First-principles data

compound & system & functional & quadrupole coupling constant C$_Q$(²⁷Al) [MHz] & N↑ − N↓ in the atom's Voronoi cell [electrons] \\
\hline
w-AlN & pair made of a native N interstitial and a native N interstitial, charge +1, spin 1/2, about C1 symmetry, nucleus: Al with 4 N at 1.85 to 1.88 Å, 2.91 Å from the atom with the most spin & r2SCAN on HSE06 geometries & -4.12 & 0.010 \\
α-Al$_2$O$_3$ & pair made of a vacancy on the Al sublattice and Hf incorporated on the Al sublattice, charge -3, spin 1/2, about C1 symmetry, nucleus: Al with 6 O at 1.85 to 2.01 Å, 3.62 Å from the atom with the most spin & r2SCAN on HSE06 geometries & -5.59 & 0.006 \\